Calculated properties

DFT-PBEsol gives Al4P3N in No. 215 a volumetric mass density of 2.570 g/cm³, a mean nearest-neighbour distance of 2.121 Å, a cell parameter a of 5.178 Å, an average distance from N to its 4 nearest neighbors of 1.992 Å and an average distance from P to its 4 nearest neighbors of 2.337 Å.

DFT-PBE gives AlIn3P2AsSb in Pmm2 a volumetric mass density of 4.701 g/cm³, a mean nearest-neighbour distance of 2.554 Å, a cell parameter a of 4.284 Å, a unit-cell parameter b of 8.584 Å, a c-axis lattice parameter of 6.053 Å and an average distance from In to its 4 nearest neighbors of 2.683 Å.

DFT (r2SCAN) predicts that In4GaSb2As3 in No. 8 has a volumetric mass density of 5.553 g/cm³, a mean nearest-neighbour distance of 2.621 Å, a cell parameter a of 22.81 Å, a unit-cell parameter b of 4.382 Å, a c-axis lattice parameter of 6.192 Å and a conventional unit cell angle β of 105.5 deg.

DFT-PBE predicts that Ti12Al3InN4 in No. 229 has a volumetric mass density of 4.812 g/cm³, a mean nearest-neighbour distance of 2.242 Å, a cell parameter a of 8.293 Å, an average distance from Al to its 12 nearest neighbors of 2.922 Å and an average distance from In to its 12 nearest neighbors of 2.962 Å.

DFT-PBEsol predicts that PdPt2Au2Ag in Amm2 has a volumetric mass density of 17.47 g/cm³, a mean nearest-neighbour distance of 2.773 Å, a cell parameter a of 4.718 Å, a unit-cell parameter b of 2.776 Å, a c-axis lattice parameter of 14.49 Å and an average distance from Pt to its 12 nearest neighbors of 2.819 Å.

DFT-PBE gives MgCdZn4O6 in No. 156 a volumetric mass density of 5.240 g/cm³, a mean nearest-neighbour distance of 2.008 Å, a cell parameter a of 3.315 Å, a c-axis lattice parameter of 16.45 Å, an average distance from Mg to its 4 nearest neighbors of 2.002 Å and an average distance from Cd to its 4 nearest neighbors of 2.189 Å.

When HfC (Fm-3m) is measured, the density is 12.6 g/cm³ (theoretical density). DFT-PBEsol predicts that HfC in I4/mmm has a volumetric mass density of 12.96 g/cm³, a mean nearest-neighbour distance of 2.302 Å and an average distance from Hf to its 6 nearest neighbors of 2.303 Å.

DFT-PBE gives Zn4SeS3 in No. 215 a volumetric mass density of 4.317 g/cm³, a mean nearest-neighbour distance of 2.380 Å, a cell parameter a of 5.518 Å, an average distance from S to its 4 nearest neighbors of 2.370 Å and an average distance from Se to its 4 nearest neighbors of 2.450 Å.

DFT-PBEsol gives Si2GeC in I212121 a volumetric mass density of 3.838 g/cm³, a mean nearest-neighbour distance of 2.056 Å, a cell parameter a of 4.981 Å, a unit-cell parameter b of 5.046 Å, a c-axis lattice parameter of 9.694 Å and an average distance from Si to its 4 nearest neighbors of 2.239 Å.

DFT-PBE gives Hf2TiSiO8 in No. 119 a volumetric mass density of 6.661 g/cm³, a mean nearest-neighbour distance of 1.792 Å, a cell parameter a of 6.714 Å, a c-axis lattice parameter of 6.203 Å and an average distance from Hf to its 8 nearest neighbors of 2.218 Å.

DFT-PBE gives PbCdHgSn2S5 in No. 107 (remark: doubtful: the cells may differ in a second way, such as a distortion that only some of them made, so their differences needn't come from the stated change) a volumetric mass density of 6.314 g/cm³, a mean nearest-neighbour distance of 2.729 Å, a cell parameter a of 4.072 Å, a c-axis lattice parameter of 29.12 Å, an average distance from Cd to its 6 nearest neighbors of 2.812 Å and an average distance from Hg to its 6 nearest neighbors of 2.891 Å.

DFT-PBEsol predicts that Mg2SnSiN4 in Pm has a volumetric mass density of 4.239 g/cm³, a mean nearest-neighbour distance of 1.875 Å, an average Si nearest-neighbor distance of 1.659 Å and an average Sn nearest-neighbor distance of 1.981 Å.

r2SCAN+D3(BJ) predicts that HfSnTe4 in No. 10 has a volumetric mass density of 6.926 g/cm³, a mean nearest-neighbour distance of 2.891 Å, a cell parameter a of 6.712 Å, a unit-cell parameter b of 3.963 Å, a c-axis lattice parameter of 7.280 Å and a conventional unit cell angle β of 90.01 deg.

DFT-PBEsol predicts that YLu2ScO6 in No. 146 has a volumetric mass density of 6.857 g/cm³, a mean nearest-neighbour distance of 2.142 Å, a cell parameter a of 5.620 Å, a c-axis lattice parameter of 15.40 Å, an average distance from Sc to its 6 nearest neighbors of 2.151 Å and an average distance from Lu to its 6 nearest neighbors of 2.223 Å.

DFT-PBEsol predicts that zirconium germanate in No. 14 has a volumetric mass density of 6.189 g/cm³, a mean nearest-neighbour distance of 1.900 Å, a cell parameter a of 4.979 Å, a unit-cell parameter b of 4.911 Å, a c-axis lattice parameter of 5.050 Å and a conventional unit cell angle β of 98.01 deg.

DFT (r2SCAN) gives ZnCd2WN4 in Pc a volumetric mass density of 7.703 g/cm³, a mean nearest-neighbour distance of 1.991 Å, a cell parameter a of 5.613 Å, a unit-cell parameter b of 5.884 Å, a c-axis lattice parameter of 8.878 Å and a conventional unit cell angle β of 128.8 deg.